{"formula": "MgSn2HgTe4 (magnesium tin mercury telluride)", "sg": "No. 10", "xc": "LDA", "theoretical E_gap [eV]": 0.00}
{"formula": "ZrMoS3Te", "sg": "No. 156", "case": "under 4 GPa", "xc": "rVV10", "theoretical E_gap [eV]": 0.00}
{"formula": "Sr3Sc2O7 (strontium scandium oxide)", "sg": "No. 139", "case": "same cell size and shape as Ba3Sc2O7", "xc": "HSE06", "theoretical E_gap [eV]": 0.00}
{"formula": "Ca2LaBiO6 (calcium lanthanum bismuth oxide)", "sg": "No. 12", "case": "same cell size and shape as Ca2LaNbO6", "xc": "vdW-DF2", "theoretical E_gap [eV]": 0.87}
{"formula": "Sn3Te2Se", "sg": "No. 155", "xc": "PBEsol", "theoretical E_gap [eV]": 0.00}
{"formula": "Zr3NbSi4 (zirconium niobium silicide)", "sg": "No. 6", "xc": "HSE06", "theoretical E_gap [eV]": 0.00}
{"formula": "V4Cr3Fe intermetallic", "sg": "No. 5", "xc": "LDA", "theoretical E_gap [eV]": 0.00}
{"formula": "Al6NP5", "sg": "No. 25", "xc": "v2-sregTM", "theoretical E_gap [eV]": 0.58}
{"formula": "SnCdTe2 (tin cadmium telluride)", "sg": "No. 156", "xc": "HSE06", "theoretical E_gap [eV]": 0.45}
{"formula": "AgGa2PTe2", "sg": "No. 119", "xc": "r2SCAN", "theoretical E_gap [eV]": 0.50}
{"formula": "CaSc2O4 (calcium scandium oxide)", "sg": "No. 227", "xc": "HSE06", "theoretical E_gap [eV]": 5.57}
{"formula": "ordered Ge0.5Si2.5N4", "sg": "No. 216", "case": "under 6 GPa", "xc": "LDA (VWN)", "theoretical E_gap [eV]": 3.50}
{"formula": "CdGa4P4Se", "sg": "No. 160", "case": "under uniaxial strain of +1% in the [0001] direction", "xc": "DD-r2SCANH", "theoretical E_gap [eV]": 2.22}
{"formula": "Sr3VPO8", "sg": "R3m", "case": "at 5 GPa", "xc": "HSE06", "theoretical E_gap [eV]": 5.74}
{"formula": "CoAsS", "sg": "Pca21", "xc": "r2SCAN+rVV10", "theoretical E_gap [eV]": 1.11, "experiment": "band gap = 0.75 eV (cobaltite, 298 K)"}
{"formula": "HgMn3Se3Te", "sg": "No. 156", "xc": "HSE06", "remark": "not the ground state", "theoretical E_gap [eV]": 0.96}